At the DFT-HSE06 level, YSc₄N₅ (C2/m) shows a calculated energy band gap of 0.83 eV. According to TPSS, NbW2Mo3C6 (P3m1) has a DOS within ~0.4 eV of EF of 0.284 states/eV per atom. At the PBE+D3(BJ) level, an ultrathin sheet of titanium(III) oxide chloride (Pmmn) (2 monolayers) shows an average nearest-neighbor distance of 2.133 Å, a height difference Δz between the highest and lowest atoms of 12.55 Å and an avg. interlayer spacing of 7.539 Å. According to optB88-vdW, a Cl dopant on an O site in rock-salt barium monoxide (Fm3̄m) (sublattice concentration 1/16) (remark: doubtful: the moment doesn't fit the electron count, so bands are partly filled on this k-mesh) has a calculated widest gap in the density of states around EF of 1.978 eV and a calculated gap between the highest occupied and lowest unoccupied levels of 0.000 eV. Experiment gives undoped BaO (Fm-3m) a band gap of 4.2 eV (single crystal).